Task: estimate the HSE06+SOC result for the junction between GaAs1−xSbx (x = 0.5) and In0.25Al0.0625Ga0.6875As (substrate: In0.25Al0.0625Ga0.6875As(110)).
Answer: conduction-band offset (In0.25Al0.0625Ga0.6875As minus GaAs0.5Sb0.5) -0.401 eV, valence-band offset (GaAs0.5Sb0.5 minus In0.25Al0.0625Ga0.6875As) 0.536 eV, calculated bandgap of GaAs0.5Sb0.5 0.852 eV and calculated bandgap of In0.25Al0.0625Ga0.6875As 0.986 eV

Q: What does HSE06+SOC give for GaAs0.6875P0.3125/Hg0.1875Zn0.375Mg0.4375S on Ge(110) (remark: this method failed a lab check: barrier for electrons)?
A: The conduction-band offset (Hg0.1875Zn0.375Mg0.4375S minus GaAs0.6875P0.3125) is -0.233 eV.

Q: What does HSE06+SOC give for the junction between GaSb and In0.625Al0.375As0.3125Sb0.6875 (substrate: GaSb(001))?
A: The conduction-band offset (In0.625Al0.375As0.3125Sb0.6875 minus GaSb) is -0.103 eV, the valence-band offset (GaSb minus In0.625Al0.375As0.3125Sb0.6875) is 0.208 eV, the calculated bandgap of GaSb is 0.589 eV and the calculated bandgap of In0.625Al0.375As0.3125Sb0.6875 is 0.694 eV.

Task: estimate the HSE06+SOC result for the junction between Si1−xGex (x = 0.84375) and Si0.8125Ge0.0625Sn0.125 (substrate: Si(110)).
Answer: conduction-band offset (Si0.8125Ge0.0625Sn0.125 minus Si0.15625Ge0.84375) -0.350 eV, valence-band offset (Si0.15625Ge0.84375 minus Si0.8125Ge0.0625Sn0.125) 0.295 eV, calculated bandgap of Si0.15625Ge0.84375 0.362 eV and calculated bandgap of Si0.8125Ge0.0625Sn0.125 0.308 eV

Task: estimate the HSE06+SOC result for the junction between ZnxMg1−xTe (x = 0.5625) and HgxZn1−xTe (x = 0.5) (substrate: Zn0.5625Mg0.4375Te(001)).
Answer: conduction-band offset (Hg0.5Zn0.5Te minus Zn0.5625Mg0.4375Te) -1.04 eV, valence-band offset (Zn0.5625Mg0.4375Te minus Hg0.5Zn0.5Te) -0.586 eV, calculated bandgap of Zn0.5625Mg0.4375Te 2.33 eV and calculated bandgap of Hg0.5Zn0.5Te 0.705 eV

Q: What does HSE06+SOC give for the junction between MgSe1−xTex (x = 0.4375) and MgSe1−xTex (x = 0.3125) (substrate: GaSb(110))?
A: The conduction-band offset (MgSe0.6875Te0.3125 minus MgSe0.5625Te0.4375) is -0.122 eV, the valence-band offset (MgSe0.5625Te0.4375 minus MgSe0.6875Te0.3125) is 0.0686 eV, the calculated bandgap of MgSe0.5625Te0.4375 is 2.88 eV and the calculated bandgap of MgSe0.6875Te0.3125 is 2.82 eV.

Q: What does a dielectric-dependent hybrid+SOC give for the junction between β-(AlxGa1−x)2O3 (x = 0.25) and β-AlInxGa1−xO3 (x = 0.5) (substrate: β-Ga2O3(001))?
A: The conduction-band offset (β-AlIn0.5Ga0.5O3 minus β-Al0.5Ga1.5O3) is -0.211 eV, the calculated bandgap of β-Al0.5Ga1.5O3 is 5.39 eV and the calculated bandgap of β-AlIn0.5Ga0.5O3 is 5.14 eV.

Q: What does HSE06+SOC give for GaSb/GaP0.375Sb0.625 on GaP0.1875Sb0.8125(001)?
A: The conduction-band offset (GaP0.375Sb0.625 minus GaSb) is -0.202 eV, the valence-band offset (GaSb minus GaP0.375Sb0.625) is 0.286 eV, the calculated bandgap of GaSb is 0.690 eV and the calculated bandgap of GaP0.375Sb0.625 is 0.775 eV.

Task: estimate the HSE06+SOC result for the junction between InAs1−xPx (x = 0.625) and HgxCd1−xSe (x = 0.5) (substrate: GaSb(110)) (remark: this method failed a lab check: barrier for electrons).
Answer: conduction-band offset (Hg0.5Cd0.5Se minus InAs0.375P0.625) -0.307 eV

Task: estimate the HSE06+SOC result for Ge0.875Sn0.125/Si0.90625Sn0.09375 on Ge0.98438Sn0.01562(001).
Answer: conduction-band offset (Si0.90625Sn0.09375 minus Ge0.875Sn0.125) -0.505 eV, valence-band offset (Ge0.875Sn0.125 minus Si0.90625Sn0.09375) 0.645 eV, calculated bandgap of Ge0.875Sn0.125 0.382 eV and calculated bandgap of Si0.90625Sn0.09375 0.522 eV

Q: What does HSE06+SOC give for the junction between InAs1−xPx (x = 0.75) and In0.6875Al0.3125As0.3125P0.6875 (substrate: InAs0.25P0.75(001))?
A: The conduction-band offset (In0.6875Al0.3125As0.3125P0.6875 minus InAs0.25P0.75) is 0.376 eV, the valence-band offset (InAs0.25P0.75 minus In0.6875Al0.3125As0.3125P0.6875) is 0.0376 eV, the calculated bandgap of InAs0.25P0.75 is 1.08 eV and the calculated bandgap of In0.6875Al0.3125As0.3125P0.6875 is 1.50 eV.

Q: What does HSE06+SOC give for the junction between InxGa1−xAs (x = 0.125) and In0.3125Al0.4375Ga0.25As0.75P0.25 (substrate: GaAs(001))?
A: The conduction-band offset (In0.3125Al0.4375Ga0.25As0.75P0.25 minus In0.125Ga0.875As) is 0.402 eV, the valence-band offset (In0.125Ga0.875As minus In0.3125Al0.4375Ga0.25As0.75P0.25) is 0.316 eV, the calculated bandgap of In0.125Ga0.875As is 1.09 eV and the calculated bandgap of In0.3125Al0.4375Ga0.25As0.75P0.25 is 1.81 eV.

Q: What does HSE06+SOC give for the junction between In0.5625Al0.1875Ga0.25As0.625P0.375 and InxGa1−xAs (x = 0.625) (substrate: InP(001))?
A: The conduction-band offset (In0.625Ga0.375As minus In0.5625Al0.1875Ga0.25As0.625P0.375) is -0.397 eV, the valence-band offset (In0.5625Al0.1875Ga0.25As0.625P0.375 minus In0.625Ga0.375As) is -0.236 eV, the calculated bandgap of In0.5625Al0.1875Ga0.25As0.625P0.375 is 1.17 eV and the calculated bandgap of In0.625Ga0.375As is 0.536 eV.

Q: What does a dielectric-dependent hybrid+SOC give for CaSnO3/BaTiO3 on SrTiO3(001) (remark: this method failed a lab check: barrier for electrons)?
A: The conduction-band offset (BaTiO3 minus CaSnO3) is -0.871 eV.

Q: What does HSE06+SOC give for the junction between GaN and In0.3125Al0.1875Ga0.5N (substrate: In0.25Ga0.75N(10−10))?
A: The conduction-band offset (In0.3125Al0.1875Ga0.5N minus GaN) is -0.398 eV, the calculated bandgap of GaN is 2.73 eV and the calculated bandgap of In0.3125Al0.1875Ga0.5N is 2.35 eV.

Q: What does HSE06+SOC give for the junction between In0.4375Al0.375Ga0.1875P and GaAs1−xPx (x = 0.5625) (substrate: GaAs(001))?
A: The conduction-band offset (GaAs0.4375P0.5625 minus In0.4375Al0.375Ga0.1875P) is 0.0950 eV, the valence-band offset (In0.4375Al0.375Ga0.1875P minus GaAs0.4375P0.5625) is -0.536 eV, the calculated bandgap of In0.4375Al0.375Ga0.1875P is 2.15 eV and the calculated bandgap of GaAs0.4375P0.5625 is 1.71 eV.

Task: estimate the HSE06+SOC result for the junction between GaAs1−xSbx (x = 0.125) and InxGa1−xAs (x = 0.25) (substrate: GaAs(001)).
Answer: conduction-band offset (In0.25Ga0.75As minus GaAs0.875Sb0.125) -0.209 eV, valence-band offset (GaAs0.875Sb0.125 minus In0.25Ga0.75As) 0.102 eV, calculated bandgap of GaAs0.875Sb0.125 1.06 eV and calculated bandgap of In0.25Ga0.75As 0.950 eV

Q: What does HSE06+SOC give for the junction between AlxGa1−xAs (x = 0.875) and In0.1875Al0.3125Ga0.5P (substrate: GaAs(001))?
A: The conduction-band offset (In0.1875Al0.3125Ga0.5P minus Al0.875Ga0.125As) is -0.0836 eV, the valence-band offset (Al0.875Ga0.125As minus In0.1875Al0.3125Ga0.5P) is 0.0649 eV, the calculated bandgap of Al0.875Ga0.125As is 1.96 eV and the calculated bandgap of In0.1875Al0.3125Ga0.5P is 1.95 eV.

Task: estimate the HSE06+SOC result for In0.3125Ga0.6875Sb/In0.5625Ga0.4375Sb on In0.5625Ga0.4375Sb(001).
Answer: conduction-band offset (In0.5625Ga0.4375Sb minus In0.3125Ga0.6875Sb) 0.0298 eV, valence-band offset (In0.3125Ga0.6875Sb minus In0.5625Ga0.4375Sb) 0.0650 eV, calculated bandgap of In0.3125Ga0.6875Sb 0.0796 eV and calculated bandgap of In0.5625Ga0.4375Sb 0.174 eV

Q: What does a dielectric-dependent hybrid+SOC give for the junction between PbHfO3 and BiAlxY1−xO3 (x = 0.5) (substrate: KTa0.75Nb0.25O3(001)) (remark: this method failed a lab check: barrier for electrons)?
A: The conduction-band offset (BiAl0.5Y0.5O3 minus PbHfO3) is 0.231 eV.

Q: What does HSE06+SOC give for the junction between In0.1875Al0.75Ga0.0625As and AlxGa1−xAs (x = 0.9375) (substrate: GaAs(001))?
A: The conduction-band offset (Al0.9375Ga0.0625As minus In0.1875Al0.75Ga0.0625As) is -0.0561 eV, the valence-band offset (In0.1875Al0.75Ga0.0625As minus Al0.9375Ga0.0625As) is 0.184 eV, the calculated bandgap of In0.1875Al0.75Ga0.0625As is 1.84 eV and the calculated bandgap of Al0.9375Ga0.0625As is 1.97 eV.

Q: What does HSE06+SOC give for Si/Si0.5Ge0.5 on Si0.25Ge0.75(001)?
A: The conduction-band offset (Si0.5Ge0.5 minus Si) is 0.438 eV, the valence-band offset (Si minus Si0.5Ge0.5) is -0.240 eV, the calculated bandgap of Si is 0.627 eV and the calculated bandgap of Si0.5Ge0.5 is 0.826 eV.
Measurements on the interface of Si with Si0.5Ge0.5 find a conduction band offset of 60 meV (in size, film, 298 K, superlattice layers thicker than critical thickness, approximate, I-V transport) and a valence band offset of 240 meV (Si0.5Ge0.5's edge is the higher, film, strained, on Si0.75Ge0.25 buffer, error 60 meV, in situ x-ray photoemission).

Task: estimate the HSE06+SOC result for the junction between AlAs1−xPx (x = 0.5625) and AlP (substrate: AlAs0.4375P0.5625(001)).
Answer: conduction-band offset (AlP minus AlAs0.4375P0.5625) -0.188 eV, valence-band offset (AlAs0.4375P0.5625 minus AlP) 0.203 eV, calculated bandgap of AlAs0.4375P0.5625 2.06 eV and calculated bandgap of AlP 2.08 eV

Q: What does HSE06+SOC give for the junction between GaAs1−xPx (x = 0.0625) and AlxGa1−xAs (x = 0.9375) (substrate: GaAs(001))?
A: The conduction-band offset (Al0.9375Ga0.0625As minus GaAs0.9375P0.0625) is 0.0867 eV, the valence-band offset (GaAs0.9375P0.0625 minus Al0.9375Ga0.0625As) is 0.527 eV, the calculated bandgap of GaAs0.9375P0.0625 is 1.35 eV and the calculated bandgap of Al0.9375Ga0.0625As is 1.97 eV.